Calculated properties

In4PAsSb2 (space group P3m1), (11-20) surface, 11.0 Å film by optB88-vdW => CBM depth below vacuum 4.34 eV
LaY2Fe4Ni5 (space group C2) by MACE-MPA-0 (machine-learned potential) => polycrystalline shear modulus in the Voigt-Reuss-Hill approximation 46.39 GPa, VRH Young's modulus 121.6 GPa, ω_max(Γ) of the simulation cell 241.0 cm-1, mixing energy relative to LaY2Ni9 and LaY2Fe9 in the R-3m structure 36.07 meV/atom, VRH Poisson's ratio 0.310, longitudinal wave velocity of the polycrystalline aggregate 4.745 km/s
NbVP (space group P31m), substitutional W impurity at the vanadium site, 1 in 9 by DFT-r2SCAN => lattice parameter a 6.599 Å, c lattice constant 3.343 Å, mean dopant-site bond length (CN = 12) 2.741 Å, ΔV/V (per-atom volumes) 0.815 %
Sc6RuSe2 (space group P-62m) by PBEsol+DMFT => computed E_g 0.00 eV